At the hybrid DFT (HSE06) level, the cesium lead tin sulfide Cs$_{2}$PbSn$_{2}$S$_{4}$ [C2/m, #12] shows a calculated least direct gap of 1.40 eV, a calculated band gap with spin-orbit coupling of 1.20 eV and a calculated least direct gap with spin-orbit coupling of 1.31 eV. At the r2SCAN+rVV10 level, the potassium silver americium telluride KAg$_{2}$AmTe$_{4}$ [I4mm, #107] shows a magnetisation of 0.34 T and a spin polarisation at Fermi level of 80 %. At the DFT (r2SCAN) level, Ta$_{4}$Nb$_{5}$Pd$_{2}$ intermetallic [P$\bar{1}$, #2] shows a volume of 17.3 Å³/atom. At the DFT (r2SCAN) level, Sc4SnSe3 [I4/mmm] shows a states at Fermi level with spin-orbit coupling of 0.44 per eV per atom. At the DFT (r2SCAN) level, Sc$_{3}$RhInAl$_{2}$Ge$_{2}$ [Amm2, #38] shows a states at the Fermi level per eV per atom of its element (Ge 4p) of 0.075. According to r2SCAN+U, the copper chromium fluoride CuCrF$_{6}$ [P$\bar{1}$, #2] has a nearest neighbours (Cr–F) of 1.80 Å and a nearest neighbours (Cu–F) of 1.88 Å. According to r2SCAN+rVV10, C$_{15}$H$_{7}$N$_{3}$S$_{2}$ [P2$_{1}$/m, #11] has a nearest neighbours (C–H) of 1.08 Å, a nearest neighbours (C–N) of 1.16 Å, a nearest neighbours (C–C) of 1.34 Å and a nearest neighbours (C–S) of 1.71 Å. According to DFT (r2SCAN), K$_{2}$PrZr(PO$_{4}$)$_{3}$ [P2$_{1}$3, #198] has a nearest neighbours (P–O) of 1.52 Å, a nearest neighbours (Zr–O) of 2.07 Å, a nearest neighbours (Pr–O) of 2.37 Å and a nearest neighbours (K–O) of 2.80 Å. According to DFT (r2SCAN), Cu$_{7}$Ag intermetallic [C2/m, #12] has a shear modulus of 46.6 GPa, a Young's modulus of 127 GPa, a Poisson ratio of 0.36, a density of 9.41 g/cm³, a hydrostatic bulk modulus of 152 GPa and a universal anisotropy index of 2.2. According to DFT (r2SCAN), CaLaPd5Ga2 [P4/mmm] has a states at the Fermi level per eV per atom of its element (Ca 3d) of 0.20, a states at the Fermi level per eV per atom of its element (La 5d) of 0.39, a states at the Fermi level per eV per atom of its element (La 4f) of 0.029, a states at the Fermi level per eV per atom of its element (Pd 4d) of 0.14, a states at the Fermi level per eV per atom of its element (Ga 4s) of 0.040 and a states at the Fermi level per eV per atom of its element (Ga 4p) of 0.43. At the r2SCAN+rVV10 level, PuNBr [P4/nmm, #129] shows a nearest neighbours (Pu–N) of 2.25 Å and a nearest neighbours (Pu–Br) of 3.19 Å. According to DFT (r2SCAN), SrAu2S4 [I41/a] has a mean Bader basin volume (Sr) of 18.4 Å³, a mean Bader basin volume (Au) of 20.6 Å³ and a mean Bader basin volume (S) of 24.9 Å³.